Simulation summary

DFT (PBEsol) gives Sn replacing Al in UPtAl (P-62m) (1-in-9 replacement) a density of states within about 0.4 eV of the Fermi level of 1.858 states/eV per atom, a spin polarisation near the Fermi level of 67.04 %, a net spin moment of the cell of 18.51 μB and a largest spin moment on one atom of 1.831 μB.
HSE06 hybrid DFT gives Ga substituting for B (9-fold site) in V2MoB4 (Immm) (1 in 20) a density of states within about 0.4 eV of the Fermi level of 0.313 states/eV per atom.
HSE06 hybrid DFT predicts that Ag replacing Pd in LaPd2F8 (C2/m) (1-in-6 replacement) (remark: doubtful: a missing or small moment may come from starting with too little spin, or none) has a density of states within about 0.4 eV of the Fermi level of 0.163 states/eV per atom.
HSE03 gives S substituting for O (next to 2 Mg and 2 V) in MgV2O4 (Imma) (1 in 16) a density of states within about 0.4 eV of the Fermi level of 0.000 states/eV per atom, a net spin moment of the cell of 16 μB and a largest spin moment on one atom of 1.714 μB.